{"compound": "an adatom of Cl on free-standing monolayer phosphorene", "method": "rev-vdW-DF2", "most stable charge with Fermi level in mid gap [e]": 0.00}
{"compound": "Re_W + H adatom pair in a suspended 2H-WSe2 monolayer", "method": "dielectric-dependent range-separated hybrid r2SCAN", "most stable charge with Fermi level in mid gap [e]": 0.00, "highest stable charge [e]": 2, "lowest stable charge [e]": -1}
{"compound": "Mo-for-W substitution in a suspended 2H Janus WSSe monolayer", "method": "dielectric-dependent range-separated hybrid r2SCAN", "most stable charge with Fermi level in mid gap [e]": 0.00, "only stable charge [e]": 0.00}
{"compound": "B-for-N substitution in a suspended h-BN monolayer", "method": "HSE06", "most stable charge with Fermi level in mid gap [e]": 0.00, "highest stable charge [e]": 0.00, "lowest stable charge [e]": -1}
{"compound": "adatom of H on free-standing pentagonal monolayer PdSe2", "method": "dielectric-dependent range-separated hybrid r2SCAN", "most stable charge with Fermi level in mid gap [e]": 0.00, "highest stable charge [e]": 1, "lowest stable charge [e]": -1}
{"compound": "Bi_Se in free-standing monolayer 2H-MoSe2", "method": "HSE06", "remark": "a charge is only barely stable", "most stable charge with Fermi level in mid gap [e]": -1, "highest stable charge [e]": 1, "lowest stable charge [e]": -1}
{"compound": "Hf-substitutional Ti in freestanding ML 1T-HfSe2", "method": "r2SCAN+rVV10", "most stable charge with Fermi level in mid gap [e]": 0.00}
{"compound": "hydrogen adatom on free-standing single-layer 1T-SnS2", "method": "r2SCAN+rVV10", "most stable charge with Fermi level in mid gap [e]": 1}
{"compound": "Zr_Mo–V_S complex in free-standing monolayer 2H-MoS2", "method": "r2SCAN+rVV10", "most stable charge with Fermi level in mid gap [e]": -1}
{"compound": "an adatom of Cl on free-standing monolayer MoSi2N4", "method": "dielectric-dependent range-separated hybrid r2SCAN", "most stable charge with Fermi level in mid gap [e]": -1, "highest stable charge [e]": 1, "lowest stable charge [e]": -1}
{"compound": "Ni on Mo's site in free-standing monolayer 2H-MoTe2", "method": "dielectric-dependent range-separated hybrid r2SCAN", "most stable charge with Fermi level in mid gap [e]": 0.00, "highest stable charge [e]": 1, "lowest stable charge [e]": -1}
{"compound": "Hf-substitutional Sn in freestanding ML 1T-HfS2", "method": "rev-vdW-DF2", "most stable charge with Fermi level in mid gap [e]": 0.00}
{"compound": "SH occupying one selenium site in suspended monolayer InSe", "method": "r2SCAN+rVV10", "most stable charge with Fermi level in mid gap [e]": 1}
{"compound": "W substituting for S in an isolated 2H-WS2 monolayer biaxially stretched by 4%", "method": "HSE06", "remark": "a charge is only barely stable", "most stable charge with Fermi level in mid gap [e]": 0.00, "highest stable charge [e]": 1, "lowest stable charge [e]": -1}
{"compound": "an adatom of Au on free-standing monolayer 1T-ZrSe2", "method": "dielectric-dependent range-separated hybrid r2SCAN", "most stable charge with Fermi level in mid gap [e]": 1, "highest stable charge [e]": 1, "lowest stable charge [e]": -1}
{"compound": "O on S's site in free-standing monolayer GeS (puckered)", "method": "r2SCAN+rVV10", "most stable charge with Fermi level in mid gap [e]": 0.00}
{"compound": "Mo-for-S substitution in a suspended 2H Janus MoSSe monolayer", "method": "r2SCAN+rVV10", "most stable charge with Fermi level in mid gap [e]": 0.00}
{"compound": "Zr-substitutional Mn in freestanding ML 1T-ZrS2", "method": "r2SCAN+rVV10", "most stable charge with Fermi level in mid gap [e]": 0.00}
{"compound": "a vacancy of Pt in free-standing monolayer 1T-PtS2", "method": "r2SCAN+rVV10", "most stable charge with Fermi level in mid gap [e]": 0.00}
{"compound": "an adatom of Sn on free-standing monolayer GaS", "method": "rev-vdW-DF2", "most stable charge with Fermi level in mid gap [e]": 1}
{"compound": "N_Te in free-standing monolayer 2H-WTe2", "method": "dielectric-dependent range-separated hybrid r2SCAN", "remark": "a charge is only barely stable", "most stable charge with Fermi level in mid gap [e]": -1, "highest stable charge [e]": 1, "lowest stable charge [e]": -1}